Calculations on Y3Sc3AuSi2 (P-62m) with DFT-PBEsol yield an enthalpy of formation of -0.65 eV atom⁻¹.

Calculations on Pt2 Y1 Zn1 (I4/mmm) with r²SCAN+SOC yield a V/N of 17.4 Å³/atom.